Compound & Symmetry & System & Theory & Average volume per atom [Å^3/atom] \\
\hline
Ta4Nb5 & P-3m1 & - & r²SCAN+SOC & 18.0 \\
CsLiAg4Bi2 & P3m1 & - & PBEsol & 27.4 \\
rhombohedral Ni$_3$ZnO$_7$ & R$\bar{3}$ & ε$_{biax}$ = +2% in the (0001) plane & PET-MAD-S 1.6 (machine-learned potential) & 10.2 \\
Sn3Ge4Si3 & Imm2 & - & HSE06 & 25.3 \\